First-principles data

Task: estimate the r²SCAN result for a (010) slab of Sn2GeSi (#40) (12.1 Å film, hydrogen-capped) (remark: doubtful: the cell's symmetry or starting geometry may have kept it from a lower structure).
Answer: surface energy relative to the bulk and H2 molecules 0.519 J/m²

Q: What does HSE give for Ru2CoNiGe4 (#8) (remark: doubtful: it includes the strain energy of another functional's geometry)?
A: The formation energy is -0.20 eV/atom.

Task: estimate the BEEF-vdW result for a (110) slab of ScTe (#129) (8.4 Å film).
Answer: density of states within about 0.2 eV of the Fermi level 0.600 states/eV per atom

Task: estimate the HSE result for the point defect Cd_Au (next to 4 Ag, 2 Au and 6 Zn) in Au5Ag2Zn5 (#12) (1 in 15).
Answer: density of states within about 0.4 eV of the Fermi level 0.234 states/eV per atom

Q: What does rev-vdW-DF2 give for the neutral point defect Al_Ir in MgIrRhAl (#216) (32-atom cell)?
A: The density of states within about 0.4 eV of the Fermi level is 0.229 states/eV per atom.

Task: estimate the HSE06+D3(BJ) result for Bi8SeS5Te6 (#6) (remark: doubtful: it includes the strain energy of another functional's geometry).
Answer: energy of mixing from Bi4Se3Te3 and Bi4S3Te3 in the R3m structure -2.022 meV/atom

Q: What does HSE give for the neutral point defect Mo_V in V6MoAl (#200) (32-atom cell, from the pure elements) (remark: doubtful: it includes the strain energy of another functional's geometry)?
A: The formation energy is -0.14 eV.

Task: estimate the r2SCAN-L result for the neutral point defect Cu_i in RbIrPoO6 (#149) (27-atom cell).
Answer: computed gap between filled and empty levels 0.000 eV

Task: estimate the MS-PBEl result for Ti8Ga4CN3 (#164) (remark: doubtful: it includes the strain energy of another functional's geometry).
Answer: formation energy -1.10 eV/atom

Task: estimate the optB88-vdW result for Ge substituting for Mn (4-fold site) in CuMn5S8 (I-4m2) (1 in 10) (remark: doubtful: it includes the strain energy of another functional's geometry).
Answer: substitution energy 1.29 eV

Q: What does GGA-PBEsol give for the (110) surface of MgAg2Cu (Fm-3m) (6.7 Å film)?
A: The surface energy is 1.10 J/m2.

Task: estimate the r²SCAN result for FrMnBr3 (P63/mmc) (remark: not the ground state).
Answer: elastic Debye temperature 121.0 K